{"formula": "PtMoSe₃Te", "sg": "No. 6", "xc": "r²SCAN+rVV10", "theoretical density [g cm⁻³]": 7.994, "average distance from each atom to its closest neighbor [Å]": 2.547, "a-axis lattice constant [Å]": 5.962, "cell parameter along the b axis [Å]": 3.462, "cell parameter along the c axis [Å]": 6.911, "conventional unit-cell parameter β [°]": 107.3}
{"formula": "MnPt7", "sg": "R-3m", "xc": "DFT-PBEsol", "theoretical density [g cm⁻³]": 19.87, "average distance from each atom to its closest neighbor [Å]": 2.758, "a-axis lattice constant [Å]": 5.518, "cell parameter along the c axis [Å]": 13.51, "⟨d⟩ from the Pt site to its 12 NNs [Å]": 2.758}
{"formula": "Hf2Sn3Te10", "sg": "P-3m1", "xc": "r²SCAN+D3(BJ)", "theoretical density [g cm⁻³]": 6.864, "average distance from each atom to its closest neighbor [Å]": 2.919, "a-axis lattice constant [Å]": 4.051, "cell parameter along the c axis [Å]": 33.85, "⟨d⟩ from the Te site to its 3 NNs [Å]": 2.919}
{"formula": "TaNbMn", "sg": "Imma", "xc": "DFT-PBEsol", "theoretical density [g cm⁻³]": 11.75, "average distance from each atom to its closest neighbor [Å]": 2.622, "a-axis lattice constant [Å]": 5.127, "cell parameter along the b axis [Å]": 5.260, "cell parameter along the c axis [Å]": 6.891, "⟨d⟩ from the Nb site to its 6 NNs [Å]": 2.555}
{"formula": "In5GaAl2Sb8", "sg": "Cm", "case": "+3% biaxial strain in the (001) plane", "xc": "DFT-PBEsol", "theoretical density [g cm⁻³]": 6.659, "average distance from each atom to its closest neighbor [Å]": 2.871, "minimum first-shell coordination distance d_min of Ga [Å]": 2.745, "d_max from Ga to its first coordination shell [Å]": 3.989, "out-of-plane strain ε_⊥ for the (001) orientation [%]": -2.569}
{"formula": "Mo", "sg": "No. 227", "xc": "DFT-r2SCAN", "theoretical density [g cm⁻³]": 9.786, "average distance from each atom to its closest neighbor [Å]": 2.733, "a-axis lattice constant [Å]": 7.311, "average distance from the Mo site to the atoms in its nearest-neighbour shell [Å]": 2.859, "experiment": "Mo (cubic, Im-3m): density 10.2 g/cm³"}
{"formula": "C₁₆H₃₀Si₂", "sg": "No. 2", "case": "at p = 0.5 GPa", "xc": "r²SCAN+D3(BJ)", "theoretical density [g cm⁻³]": 1.133, "average distance from each atom to its closest neighbor [Å]": 1.150, "minimum first-shell coordination distance d_min of Si [Å]": 1.868, "d_max from Si to its first coordination shell [Å]": 1.886}
{"formula": "LaYAl2", "sg": "Amm2", "xc": "DFT-PBEsol", "theoretical density [g cm⁻³]": 4.610, "average distance from each atom to its closest neighbor [Å]": 2.928, "a-axis lattice constant [Å]": 4.516, "cell parameter along the b axis [Å]": 3.708, "cell parameter along the c axis [Å]": 12.12, "smallest separation between any aluminum atom and another atom [Å]": 2.730}
{"formula": "SrVFeP₂", "sg": "No. 119", "xc": "DFT-r2SCAN", "remark": "doubtful", "theoretical density [g cm⁻³]": 4.594, "average distance from each atom to its closest neighbor [Å]": 2.542, "a-axis lattice constant [Å]": 3.822, "cell parameter along the c axis [Å]": 12.69, "⟨d⟩ from the V site to its 4 NNs [Å]": 2.371}
{"formula": "Pt₅PdS₁₂", "sg": "No. 12", "xc": "r²SCAN+D3(BJ)", "theoretical density [g cm⁻³]": 7.091, "average distance from each atom to its closest neighbor [Å]": 2.384, "a-axis lattice constant [Å]": 6.120, "cell parameter along the b axis [Å]": 10.60, "cell parameter along the c axis [Å]": 10.78, "conventional unit-cell parameter β [°]": 100.9}
{"formula": "CoNi₃", "sg": "No. 139", "xc": "DFT-PBEsol", "theoretical density [g cm⁻³]": 9.413, "average distance from each atom to its closest neighbor [Å]": 2.440, "a-axis lattice constant [Å]": 3.451, "cell parameter along the c axis [Å]": 6.964, "⟨d⟩ from the Ni site to its 12 NNs [Å]": 2.447}
{"formula": "Au₅In₂Sn₂", "sg": "No. 164", "xc": "DFT-PBEsol", "theoretical density [g cm⁻³]": 12.49, "average distance from each atom to its closest neighbor [Å]": 2.807, "a-axis lattice constant [Å]": 4.285, "cell parameter along the c axis [Å]": 12.14, "⟨d⟩ from the Sn site to its 6 NNs [Å]": 2.847}
{"formula": "Ru₂Pt₂PdMn₂Ni", "sg": "No. 12", "xc": "DFT-r2SCAN", "remark": "doubtful", "theoretical density [g cm⁻³]": 13.01, "average distance from each atom to its closest neighbor [Å]": 2.678, "a-axis lattice constant [Å]": 7.520, "cell parameter along the b axis [Å]": 7.692, "cell parameter along the c axis [Å]": 5.357, "conventional unit-cell parameter β [°]": 134.4}
{"formula": "Sc4C3", "sg": "I-43d", "case": "+0.5% biaxial strain in the (001) plane", "xc": "DFT-HSE06", "theoretical density [g cm⁻³]": 3.806, "average distance from each atom to its closest neighbor [Å]": 2.247, "minimum first-shell coordination distance d_min of Sc [Å]": 2.246, "d_max from Sc to its first coordination shell [Å]": 2.254, "out-of-plane strain ε_⊥ for the (001) orientation [%]": -0.290}
{"formula": "In₃TiCu₂O₆", "sg": "No. 12", "xc": "DFT-r2SCAN", "theoretical density [g cm⁻³]": 6.046, "average distance from each atom to its closest neighbor [Å]": 1.951, "a-axis lattice constant [Å]": 11.91, "cell parameter along the b axis [Å]": 10.03, "cell parameter along the c axis [Å]": 5.737, "conventional unit-cell parameter β [°]": 99.37}
{"formula": "CuAlSiO₄", "sg": "No. 82", "xc": "DFT-PBEsol", "theoretical density [g cm⁻³]": 3.654, "average distance from each atom to its closest neighbor [Å]": 1.725, "a-axis lattice constant [Å]": 4.606, "cell parameter along the c axis [Å]": 7.822, "⟨d⟩ from the Cu site to its 4 NNs [Å]": 2.106}